Calculated properties

Compound, Space group, Method, Magnetization M [μB/atom]
magnesium hexafluorogermanate (MgGeF6), No. 148, DFT-r2SCAN, 0.00